Formula; Space group; System; Functional; Remark; Result
MgSnZn2O4; Cm; +4.5% uniaxial strain along [001], other dimensions held; rev-vdW-DF2; doubtful; hole conductivity effective mass (directional harmonic mean) 1.587 m_0
Lu2Ge2O5; P-3m1, #164; at 1.5 GPa; GGA-PBE; doubtful; hole conductivity effective mass (directional harmonic mean) 1.597 m_0
GaAlP2; Pmc21; -; LDA; -; hole conductivity effective mass (directional harmonic mean) 0.325 m_0
HfSSe; -; sheet, +0.75% biaxial strain in its plane; GGA-PBE; -; "hole conductivity effective mass (directional harmonic mean) 0.214 m_0; E(ε) − E(0) 0.804 meV per atom; average in-plane stress σ_2D (+ tensile, − compressive) 0.653 N/m"